Simulation summary

With r2SCAN, from the optical spectrum, we obtain for YHfN2 (Fd-3m) an intraband plasma energy ħω_p of 5.73 eV.

With r2SCAN, from the optical spectrum, we obtain for CuZnSe2 (P-4m2) an intraband plasma energy ħω_p of 2.57 eV.

Calculations on La2Ba3Te10 (I4/mmm) with r2SCAN, from the optical spectrum yield an intraband plasma energy ħω_p of 4.78 eV.

With r2SCAN, from the optical spectrum, we obtain for ScThS3 (Cmcm) an intraband plasma energy ħω_p of 2.19 eV.

Calculations on V2GaO4 (I4_1/amd) with r2SCAN, from the optical spectrum yield an intraband plasma energy ħω_p of 1.73 eV.

Calculations on Ag2Al (Cmcm) with r2SCAN, from the optical spectrum yield an intraband plasma energy ħω_p of 7.60 eV.

Calculations on GaIn6 (P2_1/c) with r2SCAN, from the optical spectrum yield an intraband plasma energy ħω_p of 5.11 eV.

Calculations on orthorhombic dinickel silicide with r2SCAN, from the optical spectrum yield an intraband plasma energy ħω_p of 4.42 eV. Experimentally, it has a plasma energy of 2.4 eV (optical).

With r2SCAN, from the optical spectrum, we obtain for Cu12ZnAl2GeS16 (I-42m) an intraband plasma energy ħω_p of 2.92 eV.

Calculations on GaPdO2 (R-3m) with r2SCAN, from the optical spectrum yield an intraband plasma energy ħω_p of 3.89 eV.

Calculations on LiPo4Te3 (Immm) with r2SCAN, from the optical spectrum yield an intraband plasma energy ħω_p of 8.37 eV.

With r2SCAN+rVV10, from the optical spectrum, we obtain for Hf3MgS6 (I4_1/amd) an intraband plasma energy ħω_p of 2.39 eV.

Calculations on SnAu2Li2Sb (P-4m2) (wavelength: 633, thickness: 10) with PBEsol, from the optical spectrum yield an intraband plasma energy ħω_p of 5.69 eV.

With r2SCAN+rVV10, from the optical spectrum, we obtain for In4NbS2 (P-3m1) (wavelength: 633, thickness: 10) an intraband plasma energy ħω_p of 5.37 eV.

Calculations on ZnFeBa4N2 (P4/mmm) with r2SCAN, from the optical spectrum yield an intraband plasma energy ħω_p of 2.86 eV.

Calculations on Ti3CaN4 (R-3m) with r2SCAN, from the optical spectrum yield an intraband plasma energy ħω_p of 3.82 eV.

With r2SCAN, from the optical spectrum, we obtain for BaMg2Ag4 (I4/mmm) an intraband plasma energy ħω_p of 4.09 eV.

Calculations on Zr12Mg3N16 (R-3m) with r2SCAN, from the optical spectrum yield an intraband plasma energy ħω_p of 5.21 eV.

With r2SCAN, from the optical spectrum, we obtain for Au15Cu30K14 (P4/mmm) (wavelength: 633, thickness: 10) an intraband plasma energy ħω_p of 3.58 eV.

Calculations on CaZr3N4 (Pm-3m) with r2SCAN, from the optical spectrum yield an intraband plasma energy ħω_p of 6.17 eV.

Calculations on Li2Ti3O6 (Fddd) with r2SCAN, from the optical spectrum yield an intraband plasma energy ħω_p of 2.83 eV.

With r2SCAN+rVV10, from the optical spectrum, we obtain for InCs6O3 (C2/m) (wavelength: 555, thickness: 200) an intraband plasma energy ħω_p of 1.76 eV.

With r2SCAN, from the optical spectrum, we obtain for Hf3MgCN3 (Pm-3m) an intraband plasma energy ħω_p of 4.89 eV.

Calculations on Na5Sb (Pmmn) with r2SCAN, from the optical spectrum yield an intraband plasma energy ħω_p of 1.67 eV.